L12 Ir3Ti(311) slab, 4.6 Å film by vdW-DF-C09 (remark: doubtful: it includes the strain energy of another functional's geometry) → surface formation energy 3.82 J/m^2
Mo6Nb2W(001) slab [No. 12], 9.8 Å film by r²SCAN+SOC (remark: doubtful: it includes the strain energy of another functional's geometry) → surface formation energy 3.16 J/m^2
PdNiSb [F-43m], (110) surface, 10.4 Å film by r²SCAN+rVV10 → surface formation energy 1.42 J/m^2
Mo3V4(0001) slab [No. 166], 18.6 Å film by hybrid DFT (HSE06) (remark: doubtful: it includes the strain energy of another functional's geometry) → surface formation energy 3.20 J/m^2
Rh3Ti2Y(101) slab [No. 123], 8.8 Å film by MACE-MPA-0 (machine-learned potential) → surface formation energy 1.73 J/m^2
AlNbNi2(110) slab [No. 123], 5.9 Å film by MACE-MPA-0 (machine-learned potential) → surface formation energy 1.94 J/m^2
La2Pt3NiIn2 [P3m1], (11-20) surface, 11.4 Å film by r²SCAN+rVV10 (remark: doubtful: it includes the strain energy of another functional's geometry) → surface formation energy 1.32 J/m^2
VW2(001) slab [No. 139], 13.9 Å film by hybrid DFT (HSE06) (remark: doubtful: it includes the strain energy of another functional's geometry) → surface formation energy 4.66 J/m^2
SnTe5(100) slab [No. 10], 11.0 Å film by DFT (LDA) (remark: doubtful: it includes the strain energy of another functional's geometry) → surface formation energy 0.44 J/m^2
Ir4Rh(110) slab [No. 87], 12.8 Å film by DFT (r2SCAN) → surface formation energy 3.36 J/m^2
CrCu2Na2Te4(010) slab [No. 12], 4.0 Å film by DFT (PBEsol) → surface formation energy 0.34 J/m^2
lithium niobite (LiNbO2) [No. 160], (11-20) facet, 10.1 Å film by MACE-MPA-0 (machine-learned potential) → surface formation energy 1.48 J/m^2